Calculated properties

[CCSD(T)//ωB97X-D3(BJ)] reaction WFCl5(g) → WCl5(g) + F(g) (remark: not checked against measurements; some of this molecule's thresholds have a large triples correction): ΔE_diss(0 K) = 3.74 eV
[PW6B95-D3(BJ)//ωB97X-D3(BJ)] the reactant complex of the gas-phase protolysis MoI4 + (CH3)3CNH2 → Mo((CH3)3CNH)I3 + HI, triplet (remark: not checked against measurements): H_rel (298 K, separated reactants as zero) = -82.0 kJ/mol
[DFT (PBEsol)] (2×1)-reconstructed Si(100) surface with each dimer atom capped by a single H, band of the skeletal bend at N bonded to two C and Hf (mixed with the symmetric N-C stretch of CH2 bonded to C and N; rock of CH3 bonded to C; the highest in wavenumber of 3 such; one mode per cell) at the reacting site after the step Si-H* + Hf(NEt2)4 → Si-Hf(NEt2)3* + HNEt2, 1.2 nm² supercell (remark: not checked against measurements; the product may have lower forms): I_IR per cell (E ⊥ surface) = 0.0 km/mol
[harmonic transition-state theory on RPBE//rev-vdW-DF2] reaction CoCp(CO)2* → Co(cyclo[CCHCHCHCH])(CO)2* + H* on Co/Si-terminated CoSi(100) precovered with 2.6 N(CH3)2 per nm², 1.56 nm² surface supercell (remark: may be too fast, as any rise to the separated fragments isn't counted): log10(reaction probability per collision from the gas) at 300 °C, site blocking by the layer ignored = -11.8
[r2SCAN meta-GGA] TiAlN2 (space group I41/amd), added Sn atom, an ordered alloy, having taken the site of one Al, which it pushed off: partial charge on tin from Bader analysis = 2.23 e, Sn magnetic moment = 0 Bohr magnetons, trace of the relaxation volume tensor = 29.5 Å^3, closest Sn-N contact = 2.08 Å
[r2SCAN meta-GGA] amorphous In-Ga-O with In:Ga = 1:1, O atom (bonded to 1 In and 2 Ga; 3.19 Å from the defect) at an O vacancy holding two H (charge +2; as one H on metal and a hydroxyl; the missing O was bonded to 3 Ga; nearest metals Ga at 1.9 Å, Ga at 2.0 Å, Ga at 2.4 Å, In at 3.3 Å and Ga at 3.3 Å) (remark: not checked against measurements; a learned potential made the glass; without the cell's charged background, about 0.2 eV higher per unit of positive charge; with the core hole its sign may differ): initial-state O 1s core-level shift (CLS) from the mean O binding energy in the defect-free film = -0.26 eV, ΔE_B(O 1s, initial state) with respect to the same site in the defect-free cell = 0.07 eV
[HSE06 ΔSCF on r²SCAN+rVV10 geometries] clean Cu2O(111), N atom (bonded to O of the surface) of reacted NF3 (split into NO (with O from the slab, with no bond to the surface) and 3 × F (on Cu)), at a coverage of 0.81/nm² (remark: not checked against measurements; another termination may be more stable; the surface is metastable, as it has a lower form; includes a rearrangement of the slab; other products may be lower; less sure, as electrons probably drifted into a level that the hole pulls down; functionals disagree widely): E_B(N 1s) − E_B(N 1s of N bonded to 3 F in gas-phase NF3) = -6.17 eV
[r²SCAN + one-dimensional multiphonon theory with HSE06 coupling] gallium(III) nitride, complex of a P dopant on a N site and a native Ga interstitial, spin state with total moment 1 μB for defect charge +2 and 0 μB for defect charge +1 (remark: one charge is never the lowest (negative U); near or past the s-wave limit, so it only shows fast capture; such values missed their lab check badly, and real capture can be far faster): electron-capture cross section of the +2 charge state at room temperature, direct multiphonon process = 7.6e-13 cm²
[HSE06 hybrid DFT] β-gallia (space group #12), complex of a C dopant on an O site and a H interstitial, O site with 3 Ga ligands, mean bond length 1.91 Å, net spin moment 0 μB when the charge is +3 and 1 μB when it is +2, metastable geometry at charge +3 (remark: it has rearranged away from the named sites; one charge is never the lowest (negative U); such barriers missed their lab check, and real ones can be far lower): non-radiative electron-capture barrier by Marcus theory, starting from charge state +3 = 0.06 eV
[r²SCAN on r²SCAN+rVV10 geometries] hydroxylated wurtzite ZnO(10-10) (OH_t 3.0 nm⁻², OH_br 3.0 nm⁻², H2O 3.0 nm⁻²), Hf atom (in C9H24HfN3; bonded to 3 N, and to 2 O of the surface) of the adsorbed product of the step O-H* + Hf(NEtMe)4 → O-Hf(NEtMe)3* + HNEtMe, at a coverage of 0.75/nm² (remark: the product may have lower forms): Hf Bader charge (ground state) = 2.44 e, Bader charge on core-ionised Hf, counting the hole's positive charge = 2.46 e, increase in the adsorbate's Bader electron population with the core hole (an overestimate of the charge transfer) = 0.23
[DFT (PBEsol)] tantalum trialuminide (space group #139), D0₂₂, ideal tension in [100], relaxed transverse and shear stresses (remark: not checked against measurements; in r2SCAN an instability sets in before the peak): ε_eng at peak tensile stress = 13.8 %
[r²SCAN on HSE06 geometries] hafnium orthosilicate (space group #141), complex of an Al dopant on a Si site and a F dopant on an O site, charge +1, spin 1/2, about C1 symmetry, nucleus: Si with 4 O at 1.63 Å, 3.28 Å from the atom with the most spin (remark: the isotropic part lacks core polarization): ²⁹Si isotropic hyperfine coupling constant = 4.59 MHz, ²⁹Si anisotropic HFCC A_aniso (A∥ = A_iso + 2A_aniso) = -0.28 MHz
[r²SCAN + transition-state theory] H at an interstitial site in amorphous In-Zn oxide (In:Zn = 1:1 at. ratio), S4 (162-atom structural model) (remark: a learned potential made the glass; the activation energy is too high, to judge by measurements; corrected for the glass's own relaxation): log10 D_0 (cm²/s), q = +1, 100–400 °C = -2.2
[r²SCAN+rVV10//rev-vdW-DF2] elementary step Al(N(CH3)2)2* + Ti(CH3)Cl3* → Al(N(CH3)2)2Cl* + Ti(CH3)Cl2* over Al3Ti(110) with Al termination (remark: this method puts whole depositions too far uphill; may include the slab's own magnetism): Δ_rE for separately adsorbed species = -0.08 eV
[HSE06 at r²SCAN's lattice] cubic Y2O3 (space group Ia-3), interstitial O, charge 0, C1 symmetry: length of the defect's O-O bond = 1.445 Å
[r²SCAN molecular dynamics] initially bare α-quartz SiO2(0001), closed by siloxane bridges, then modified (added HF: 3.5 per nm²), recoil ejection of SiF(OH) from the surface, kick along the outward normal to the group SiF(OH) as a whole, which has 2 Si-O bonds to the surface and whose Si lies 2.08 Å below the highest atom, 1.44 nm² cell at 0 K, one trajectory after a recoil of 19.79 eV, the departing fragment being the kicked atoms with any ligands that hung on them, less any that have broken away: peak restoring force F_max on the ejecting fragment = 9.54 eV/Å, rise of the departing fragment at the peak restoring force = 0.93 Å